{"compound": "SnMnO3", "space_group": "C2/c", "method": "r²SCAN+U", "hole band mass in a direction inclined at 2° to [100] [m₀]": 2.4, "hole effective mass along the b axis [m₀]": 3.8, "hole effective mass at 2° from the c* axis [m₀]": 22}
{"compound": "TiBaLi2S4", "space_group": "I-42m", "method": "DFT (r2SCAN)", "ab-plane hole mass [m₀]": 1.1, "hole effective mass along c [m₀]": 0.93}
{"compound": "NpCu2Cs2Te4", "space_group": "C2/m", "method": "r²SCAN+rVV10", "hole effective mass along the b axis [m₀]": 0.36, "effective mass of holes in the a direction [m₀]": 7.0}
{"compound": "TiKRbO3", "space_group": "P2_1/m", "method": "DFT (r2SCAN)", "hole effective mass along the b axis [m₀]": 1.2, "hole mass mh at 10 degrees from [101] [m₀]": 8.9, "hole mass mh at 9 degrees from [10−1] [m₀]": 26}
{"compound": "C16H13ClO3S", "space_group": "P-1", "method": "r²SCAN+rVV10", "effective mass of holes in the a direction [m₀]": 2.0}
{"compound": "VMgBO4", "space_group": "Cmcm", "method": "r²SCAN+U", "hole effective mass along the b axis [m₀]": 6.2, "hole effective mass along c [m₀]": 9.7, "effective mass of holes in the a direction [m₀]": 11}
{"compound": "Y2BiGaS6", "space_group": "P21/m", "method": "r²SCAN+rVV10", "hole effective mass along the b axis [m₀]": 1.1, "hole effective mass at 10° from the c* axis [m₀]": 2.0, "hole band mass in a direction inclined at 10° to [100] [m₀]": 4.0}
{"compound": "ZnPt(NH3)4(C2O4)2·4H2O", "space_group": "Immm", "method": "r²SCAN+rVV10", "hole effective mass along the b axis [m₀]": 3.0}
{"compound": "SnGe2Se3", "space_group": "P3m1", "method": "r²SCAN+rVV10", "ab-plane hole mass [m₀]": 0.23, "hole effective mass along c [m₀]": 0.40}
{"compound": "RbBa2N15", "space_group": "P2/c", "method": "DFT (r2SCAN)", "hole effective mass along the b axis [m₀]": 4.2, "hole effective mass at 6° from the c* axis [m₀]": 9.9, "hole band mass in a direction inclined at 6° to [100] [m₀]": 19}
{"compound": "UTlRbCl6", "space_group": "P-31c", "method": "r²SCAN+U", "ab-plane hole mass [m₀]": 11}
{"compound": "Ag2YTbSe4", "space_group": "Cmm2", "method": "DFT (r2SCAN)", "hole effective mass along c [m₀]": 0.58, "effective mass of holes in the a direction [m₀]": 0.60, "hole effective mass along the b axis [m₀]": 0.61}
{"compound": "MnNa6Se4", "space_group": "P6_3mc", "method": "r²SCAN+rVV10", "ab-plane hole mass [m₀]": 5.3, "hole effective mass along c [m₀]": 3.3}
{"compound": "RhLi2NaCl6", "space_group": "R3", "method": "DFT (r2SCAN)", "ab-plane hole mass [m₀]": 3.9, "hole effective mass along c [m₀]": 3.1}
{"compound": "GaInAg2O4", "space_group": "P-3m1", "method": "DFT (r2SCAN)", "ab-plane hole mass [m₀]": 1.6, "hole effective mass along c [m₀]": 2.8}
{"compound": "C26H39Cl2DyN2O4", "space_group": "C2", "method": "r²SCAN+rVV10", "hole effective mass along the b axis [m₀]": 33}
{"compound": "MnBO3", "space_group": "C2/c", "method": "r²SCAN+U", "hole band mass in a direction inclined at 10° to [100] [m₀]": 0.85, "hole effective mass at 10° from the c* axis [m₀]": 2.6, "hole effective mass along the b axis [m₀]": 6.9}
{"compound": "CdAcSbO", "space_group": "P4/nmm", "method": "DFT (r2SCAN)", "ab-plane hole mass [m₀]": 0.25, "hole effective mass along c [m₀]": 1.9}
{"compound": "Mo3Ba2O10", "space_group": "C2/m", "method": "r²SCAN+U", "hole effective mass along the b axis [m₀]": 0.85, "effective mass of holes in the a direction [m₀]": 12}
{"compound": "Ac3O4At", "space_group": "P4/mmm", "method": "DFT (r2SCAN)", "ab-plane hole mass [m₀]": 1.5}
{"compound": "LiHI3", "space_group": "P-1", "method": "r²SCAN+rVV10", "effective hole mass along a direction 12 degrees from the crystallographic b axis [m₀]": 0.87, "hole band mass in a direction inclined at 12° to [100] [m₀]": 1.3, "hole effective mass at 9° from the c* axis [m₀]": 5.3}
{"compound": "SnPbCa4", "space_group": "P4/mmm", "method": "DFT (r2SCAN)", "ab-plane hole mass [m₀]": 2.3, "hole effective mass along c [m₀]": 5.7}
{"compound": "Na4USe5", "space_group": "I4/m", "method": "r²SCAN+rVV10", "ab-plane hole mass [m₀]": 4.4, "hole effective mass along c [m₀]": 3.8}
{"compound": "CaB12H12", "space_group": "C2/c", "method": "DFT (r2SCAN)", "hole mass mh at 11 degrees from [10−1] [m₀]": 3.8, "hole effective mass at 22° from the normal to the bc plane [m₀]": 6.3, "hole effective mass along the b axis [m₀]": 8.6}
{"compound": "PdNiY2O6", "space_group": "P2_1/c", "method": "r²SCAN+U", "effective mass of holes at 14° to the c-axis [m₀]": 1.7, "hole effective mass along the b axis [m₀]": 2.8, "hole effective mass at 14° from the normal to the bc plane [m₀]": 4.2}
{"compound": "CrErO4", "space_group": "I4_1/a", "method": "r²SCAN+U", "ab-plane hole mass [m₀]": 3.7, "hole effective mass along c [m₀]": 34}
{"compound": "Na2Ca3Ta2O9", "space_group": "R32", "method": "DFT (r2SCAN)", "ab-plane hole mass [m₀]": 6.1, "hole effective mass along c [m₀]": 2.4}
{"compound": "Li3Ni2SbO6", "space_group": "C2/m", "method": "r²SCAN+U", "effective mass of holes at 13° to the c-axis [m₀]": 4.7, "hole effective mass along the b axis [m₀]": 8.5, "hole effective mass at 13° from the normal to the bc plane [m₀]": 10}
{"compound": "K3AtBr2", "space_group": "P-3m1", "method": "r²SCAN+rVV10", "ab-plane hole mass [m₀]": 1.5}
{"compound": "Ba2Mn2O5", "space_group": "Pbam", "method": "r²SCAN+U", "effective mass of holes in the a direction [m₀]": 2.1, "hole effective mass along c [m₀]": 4.2, "hole effective mass along the b axis [m₀]": 4.3}
{"compound": "Mn2MgNaO4", "space_group": "P-1", "method": "r²SCAN+U", "hole mass mh at 4 degrees from [101] [m₀]": 0.74, "effective mass of holes at 8° to the ac-plane normal [m₀]": 8.8}
{"compound": "OsRbCsO4", "space_group": "I-4", "method": "r²SCAN+rVV10", "ab-plane hole mass [m₀]": 15, "hole effective mass along c [m₀]": 29}